Calculated properties

According to r2SCAN meta-GGA, an In atom (bonded to 6 O; 3.72 Å from the defect) at an O vacancy with one H 3.3 Å away (charge -1; as H on metal; the missing O was bonded to 2 Ga and 1 Zn; the metals nearest to the vacant site are Ga at 1.6 Å, In at 2.0 Å, Ga at 2.2 Å, Zn at 3.3 Å and In at 3.7 Å) in amorphous In-Ga-Zn oxide (In:Ga:Zn = 10:1:1) (remark: not checked against measurements; a learned potential made the glass; it may ionize in a larger cell; metals trap two of the electrons, and in HSE06 such forms are almost never as stable as charge +1; includes a lasting rearrangement of the glass; without the cell's charged background, about 0.2 eV higher per unit of positive charge; with the core hole its sign may differ) has an initial-state In 1s core-level binding energy shift relative to the In average in the defect-free film of 0.05 eV and a change in the atom's initial-state In 1s binding energy on introducing the defect of -0.07 eV.
According to r2SCAN meta-GGA, an In atom (with a share of the trapped electrons; neighbours O at 2.08, 2.09 and 2.15 Å; nearest metal In at 2.66 Å; 3.97 Å from the defect) at interstitial H (charge -1; as a hydroxyl; nearest metals Zn at 2.4 Å, Zn at 2.5 Å, In at 2.9 Å, Zn at 3.0 Å and In at 3.1 Å) in amorphous In-Zn oxide (In:Zn = 1:2) (remark: not checked against measurements; a learned potential made the glass; it may ionize in a larger cell; metals trap two of the electrons, and in HSE06 such forms are almost never as stable as charge +1; includes a lasting rearrangement of the glass; without the cell's charged background, about 0.2 eV higher per unit of positive charge; with the core hole its sign may differ) has an initial-state In 1s core-level binding energy shift relative to the In average in the defect-free film of 0.37 eV and a change in the atom's initial-state In 1s binding energy on introducing the defect of 0.63 eV.
According to r2SCAN meta-GGA, an In atom (with a share of the trapped electrons; neighbours O at 2.12, 2.17 and 2.19 Å; nearest metal In at 3.19 Å; 2.94 Å from the defect) at interstitial H (charge -1; as a hydroxyl; nearest metals In at 2.6 Å, In at 2.7 Å, In at 2.7 Å, In at 2.9 Å and In at 3.5 Å) in a-In₂O₃ (remark: not checked against measurements; a learned potential made the glass; it may ionize in a larger cell; metals trap two of the electrons, and in HSE06 such forms are almost never as stable as charge +1; includes a lasting rearrangement of the glass; without the cell's charged background, about 0.2 eV higher per unit of positive charge; with the core hole its sign may differ) has an initial-state In 1s core-level binding energy shift relative to the In average in the defect-free film of 0.39 eV and a change in the atom's initial-state In 1s binding energy on introducing the defect of 0.05 eV.
According to r2SCAN meta-GGA, an In atom (bonded to 6 O; 3.79 Å from the defect) at an O vacancy (charge 0; the missing O was bonded to 3 In; nearest metals In at 1.7 Å, In at 2.1 Å, In at 3.4 Å, In at 3.6 Å and In at 3.8 Å) in amorphous In-Zn oxide (In:Zn = 2:1) (remark: not checked against measurements; a learned potential made the glass; it may ionize in a larger cell; with the core hole its sign may differ) has an initial-state In 1s core-level binding energy shift relative to the In average in the defect-free film of 0.07 eV and a change in the atom's initial-state In 1s binding energy on introducing the defect of -0.08 eV.
According to r2SCAN meta-GGA, an In atom (bonded to 6 O; 3.94 Å from the defect) at interstitial H (charge -1; as a hydroxyl; nearest metals Zn at 2.5 Å, Zn at 2.6 Å, Zn at 2.6 Å, Ga at 2.7 Å and In at 2.7 Å) in amorphous indium gallium zinc oxide with an atomic ratio of In:Ga:Zn = 2:1:3 (remark: not checked against measurements; a learned potential made the glass; it may ionize in a larger cell; metals trap two of the electrons, and in HSE06 such forms are almost never as stable as charge +1; without the cell's charged background, about 0.2 eV higher per unit of positive charge; with the core hole its sign may differ) has an initial-state In 1s core-level binding energy shift relative to the In average in the defect-free film of 0.22 eV and a change in the atom's initial-state In 1s binding energy on introducing the defect of 0.16 eV.
At the r2SCAN meta-GGA level, an In atom (neighbours O at 1.99, 2.02, 2.15 and 2.18 Å; nearest metal Zn at 3.09 Å; 1.69 Å from the defect) at an O vacancy (charge +2; the missing O was bonded to 2 In and 1 Zn; nearest metals In at 1.7 Å, In at 2.4 Å, Zn at 2.8 Å, Ga at 3.1 Å and Zn at 3.5 Å) in amorphous indium gallium zinc oxide with an atomic ratio of In:Ga:Zn = 2:1:2 (remark: not checked against measurements; a learned potential made the glass; without the cell's charged background, about 0.2 eV higher per unit of positive charge; with the core hole its sign may differ) shows an initial-state In 1s core-level binding energy shift relative to the In average in the defect-free film of 0.49 eV and a change in the atom's initial-state In 1s binding energy on introducing the defect of 0.55 eV.
According to r2SCAN meta-GGA, an In atom (neighbours O at 2.04, 2.07, 2.11 and 2.21 Å; H at 1.85 Å; nearest metal Ga at 3.16 Å; 1.85 Å from the defect) at an O vacancy holding two H (charge 0; as two H on metals; the missing O was bonded to 1 In and 2 Ga; nearest metals Ga at 2.0 Å, In at 2.1 Å, Ga at 2.5 Å, In at 3.0 Å and Ga at 3.4 Å) in amorphous In-Ga-Zn oxide (In:Ga:Zn = 2:3:1) (remark: not checked against measurements; a learned potential made the glass; with the core hole its sign may differ) has an initial-state In 1s core-level binding energy shift relative to the In average in the defect-free film of -0.09 eV and a change in the atom's initial-state In 1s binding energy on introducing the defect of -0.31 eV.
According to r2SCAN meta-GGA, an In atom (bonded to 6 O; 2.79 Å from the defect) at interstitial H (charge -1; as a hydroxyl; nearest metals Zn at 2.5 Å, Zn at 2.7 Å, In at 2.8 Å, In at 2.8 Å and In at 3.0 Å) in indium zinc oxide (amorphous, 1 In per 1 Zn) (remark: not checked against measurements; a learned potential made the glass; it may ionize in a larger cell; metals trap two of the electrons, and in HSE06 such forms are almost never as stable as charge +1; without the cell's charged background, about 0.2 eV higher per unit of positive charge; with the core hole its sign may differ) has an initial-state In 1s core-level binding energy shift relative to the In average in the defect-free film of -0.30 eV and a change in the atom's initial-state In 1s binding energy on introducing the defect of 0.10 eV.